Simulation summary

Calculations on an ordered GaAs0.2Sb0.8(100) slab [I-4] (slab thickness = 9.5 Å) with MACE-MPA-0 (machine-learned potential) yield a specific surface energy of 0.60 J/m2.
With DFT (PBE), we obtain for a substitutional Fe impurity at the Ni site in Ni2AlO4 [I41/amd] (1 of 8 replaced) (remark: not the ground state) a length of lattice vector a of 5.751 Å, a c of 8.332 Å, a mean dopant-site bond length (CN = 6) of 2.032 Å and a ΔV_atom/V_atom of 1.005 %.